First-principles data

Q: What does r2SCAN meta-GGA give for CMn2 (P-3m1)?
A: The density of states N(E) averaged over approximately E_F ± 0.2 eV is 0.605 states/eV per atom, the average Fermi velocity is 3.568 10⁵ m/s, the spin polarization near the Fermi level is -29.95 %, the shear modulus (VRH average) is 84.95 GPa, the E_VRH is 204.3 GPa and the C11 is 277.1 GPa.

Task: estimate the rMS-RPBEl result for K2Cu (P6/mmm).
Answer: density of states N(E) averaged over approximately E_F ± 0.2 eV 0.426 states/eV per atom and average Fermi velocity 6.278 10⁵ m/s

Task: estimate the DFT (PBEsol) result for MnPd10 (C2/m).
Answer: volume per atom 14.4 Å³ per atom

Task: estimate the MS-B86bl result for Pt2Ag3 (R-3m) (remark: doubtful: it includes the strain energy of another functional's geometry).
Answer: E_form -0.02 eV/atom

Q: What does SCAN+rVV10 give for CaGa4O7 (C2/c) (+0.8% strain applied along the [100] axis)?
A: The calculated minimum direct energy gap is 3.113 eV.

Q: What does DFT (PBEsol) give for NaSnCl3 (Cm)?
A: The lowest optical-branch frequency at the BZ center (negative for an imaginary mode) is 46.10 cm⁻¹, the mean clamped-ion dielectric constant is 3.541 and the directionally averaged long-wavelength refractive index is 1.882.

Task: estimate the AM05 result for K5AgO2Se (P4/mmm) (on the lattice of K5AgO2Po).
Answer: calculated minimum direct energy gap 1.565 eV

Task: estimate the HSE06 hybrid DFT result for Cs3H2F (P-3m1).
Answer: crystallographic density D_x 3.768 g/cc, average nearest-neighbor distance 3.119 Å, lattice parameter a 4.428 Å, lattice parameter c 10.89 Å and smallest separation between any cesium atom and another atom 3.069 Å

Q: What does r2SCAN+D3(BJ) give for eriochalcite (H4CuO2Cl2)?
A: The net spin moment is 0.11 Bohr magnetons per atom.

Task: estimate the HSE06+D3 result for C6H10N4O (P-1) (pressurized to 1 GPa).
Answer: calculated VBM–CBM gap 5.05 eV

Task: estimate the rev-vdW-DF2 result for Hf2VSe3Te3 (P3m1) (at the lattice parameters of Hf2TaSe3Te3).
Answer: net spin moment 0.13 Bohr magnetons per atom

Task: estimate the HSEsol result for Li2CdGeS3Se (Cm).
Answer: volume per atom 21.3 Å³ per atom

Q: What does DFT (PBEsol) give for Ta5VAg2 (P-4m2)?
A: The net spin moment is 0.21 Bohr magnetons per atom.

Q: What does rev-vdW-DF2 give for SnO (I4/m)?
A: The calculated VBM–CBM gap is 1.16 eV.
Experimentally, SnO (P4/nmm) has a band gap of 0.7 eV.

Task: estimate the r2SCAN meta-GGA result for Mg2Ni2Al (Immm) (+6.75% shear deformation between [001] and [100]).
Answer: average nearest-neighbor distance 2.470 Å, shortest bond length from Al to its first coordination sphere 2.345 Å and longest Al bond length in the first coordination shell 2.345 Å

Q: What does HSE06 hybrid DFT give for Ta2Ag9Ni (P4/mmm) (at the lattice parameters of Ta2Pt9Ni) (remark: doubtful)?
A: The highest spin magnetic moment among all atomic sites is 1.513 Bohr magnetons.

Q: What does DFT (PBEsol) give for Pr2Zr2O5S2 (I4/mmm) (pressurized to 2.5 GPa)?
A: The net spin moment is 0.36 Bohr magnetons per atom.

Task: estimate the HSE06 hybrid DFT result for Na2YScTe4 (P2/m) (remark: doubtful).
Answer: CBM effective mass 0.50 m₀

Task: estimate the PET-MAD-S 1.6 (machine-learned potential) result for Zr3NbAl2N2 (P3m1).
Answer: shear modulus (VRH average) 101.9 GPa, E_VRH 248.8 GPa, C11 273.4 GPa, C12 77.34 GPa, C13 94.96 GPa and C33 256.4 GPa

Task: estimate the HSE06 hybrid DFT result for RuPtAl2 (P4/mmm).
Answer: density of states N(E) averaged over approximately E_F ± 0.2 eV 0.110 states/eV per atom

Task: estimate the DFT (PBEsol) result for Zr3MoSe6 (R-3).
Answer: E_form -1.15 eV/atom

Task: estimate the r2SCAN meta-GGA result for BaMoSe3 (P6_3/mmc) (pressurized to 3 GPa).
Answer: volume strain ε_V -5.497 %

Q: What does PET-MAD-S 1.6 (machine-learned potential) give for FrRb2TaTe4 (I-42m) (I222 site ordering)?
A: The ΔE relative to the I-42m configuration is -0.395 meV per atom.

Task: estimate the optB88-vdW result for Al5PSb4 (I-4).
Answer: hole conductivity effective mass (directional harmonic mean) 0.227 m₀